substrate-free film with 6 layers of cations cut parallel to (100) from a theta-phase Al2O3 crystal (C2/m), orientation referred to a 11.8 Å × 2.9 Å × 5.6 Å cell, 2×1 periodic cell, after adsorption of 1 H2O per 33 Å² on each face / r²SCAN+rVV10 (remark: not checked against measurements) / surface stress along the 5.81 Å cell edge (tensile positive) 2.96 N/m / surface stress in the in-plane direction orthogonal to the 5.81 Å edge of the surface cell (positive values tensile) 2.10 N/m / magnitude of the surface shear stress along the 5.81 Å cell edge 0.00 N/m
a free-standing (010) film of 10 cation layers cut from β (C2/m) Ga2O3, indexed on a 12.2 × 3.0 × 5.8 Å cell, with 2 × (O replaced by 2 F) on each face per 69 Å² cell / r²SCAN+rVV10 (remark: not checked against measurements) / surface stress along the 5.81 Å cell edge (tensile positive) 1.15 N/m / surface stress in the in-plane direction orthogonal to the 5.81 Å edge of the surface cell (positive values tensile) 1.06 N/m / magnitude of the surface shear stress along the 5.81 Å cell edge 0.61 N/m